Computed values

Formula	Space group	Case	Method	Remark	Formation energy [eV/atom]	experiment
GeS$_2$	Ibam	-	RPBE+D3	doubtful: it includes the strain energy of another functional's geometry	-0.38	GeS2 (phase not stated): formation enthalpy = -125.4 kJ/mol, or -0.4332 eV/atom (298 K)
BaAl$_2$Ga$_2$	Fmmm	SL with (m, n) = (3, 3)	PET-OMAD-S (machine-learned potential)	-	-0.34	-
LaYGe$_4$	P6/mmm	SL with (m, n) = (2, 2)	PBE	doubtful: it includes the strain energy of another functional's geometry	-0.58	-
Li$_2$TaNbN$_2$Cl$_2$	P3m1	SL with (m, n) = (2, 2)	PET-MAD-S 1.6 (machine-learned potential)	-	-1.03	-
CoNiGeSi	Pm	SL with (m, n) = (2, 2)	MACE-MPA-0 (machine-learned potential)	-	-0.40	-
CsSnCl$_2$Br	P4/mmm	-	MS2	-	-1.44	-
HfZrNbNiSi$_4$	P1	SL with (m, n) = (2, 2)	PET-OMat-S (machine-learned potential)	-	-0.56	-
TiPtGe$_2$	Pmn2$_1$	-	PET-OMAD-S (machine-learned potential)	-	-0.54	-
FeNiSeTe	P3m1	SL with (m, n) = (3, 3)	RPBE	doubtful: it includes the strain energy of another functional's geometry	-0.01	-
SnGeSeTe	Pmc2$_1$	-	rev-vdW-DF2	-	-0.22	-
Zn$_2$GeSe$_2$S$_2$	Fmm2	SL with (m, n) = (3, 3)	PET-MAD-S 1.6+D3(BJ) (machine-learned potential)	-	-0.71	-
Si6GeCSn4	Pmn21	2 + 2 superlattice	PBEsol	-	0.33	-
antifluorite Mg2Ge	Fm-3m	-	PET-MAD-S 1.6 (machine-learned potential)	-	-0.36	formation enthalpy = -115 kJ/mol
antiperovskite Ti$_3$InC	-	-	PET-OMAD-S (machine-learned potential)	-	-0.63	-
Sn2Ge2SeSTe2	No. 99	1/1 superlattice	r2SCAN	doubtful: it includes the strain energy of another functional's geometry	-0.18	-
Ga$_4$P$_2$SbAs	Cm	SL with (m, n) = (1, 1)	PBE	doubtful: it includes the strain energy of another functional's geometry	-0.27	-